formula	symmetry	functional	average distance from Hf to its 7 nearest neighbors [Å]
ordered Hf0.25Zr0.75Se2	P1	DFT-r2SCAN	2.739